Computed values

| compound | space group | method | remark | energy of mixing from Ca6HfS8 and Ca6HfSe8 in the Fm-3m structure [meV/atom] |
|---|---|---|---|---|
| Ca<sub>6</sub>HfSe<sub>2</sub>S<sub>6</sub> | Fm-3m, No. 225 | HSE06 | doubtful: it includes the strain energy of another functional's geometry | 12.61 |